1. olivine-type Mn2SiS4 [Pnma], at 300 K: r²SCAN frequency below which heat is carried (50%) 42 cm-1, frequency below which heat is carried (90%) 117 cm-1